CaO2 in Pna21, (001) in-plane biaxial strain of -3% | DSH | calculated minimum direct band gap 8.285 eV
CuAlS2 in P63/mmc, uniaxially strained by +1.2% along [11-20] | vdW-DF-C09 | calculated energy gap 1.35 eV [experiment: unstrained CuAlS2 (chalcopyrite, I-42d): band gap = 3.35 eV]
ZnS in P63mc | mTASK | calculated minimum direct band gap 4.130 eV [experiment: ZnS (zincblende, F-43m): band gap = 3.7 eV (300 K)]
Zn6Se2Te3S in C2 | rev-vdW-DF2 | ΔE_f -0.37 eV per atom